Simulation summary

| Formula | Symmetry | System | Method | Remark | Result |
|---|---|---|---|---|---|
| MnCl2(10-14) slab | - | reaction Mn* + 2 Cl* + 2 CO(g) → Mn vacancy + MnCl2(CO)2(g) at a top Mn atom (originally bonded to 5 Cl), 1.58 nm² cell | ωB97M-V//r2SCAN+rVV10 | not checked against measurements; another spin state is close in energy | overall reaction energy per atom removed 2.52 eV |
| a single Pd adatom on monolayer h-BN | - | unreacted with the surface | rev-vdW-DF2 | the same calculation in r2SCAN+rVV10 missed its lab check | adatom binding energy E_b, free-atom reference (positive = bound) 1.13 eV |
| wurtzite GaN | P63mc | B on Ga's site next to Mg on Ga's site, charge -1, atom: Mg with 4 N at 2.02 to 2.09 Å, part of the defect | r2SCAN | - | ground-state partial charge on magnesium from Bader analysis 1.62 e |
| amorphous InGaZnO4 with a low mass density of 5.24 g cm⁻³ | - | In atom (bonded to 4 O; to 5 O without the defect; 2.54 Å from the defect) at an O vacancy (charge +2; the missing O was bonded to 1 In, 1 Ga and 1 Zn; nearest metals In at 2.5 Å, Zn at 2.7 Å, Ga at 2.8 Å, Zn at 3.0 Å and In at 3.1 Å) | r2SCAN | such values missed their lab check, which had only other elements; a learned potential made the glass | ¹¹⁵In quadrupole coupling C_Q (eQV_zz/h) -247 MHz; η (EFG) 0.76 |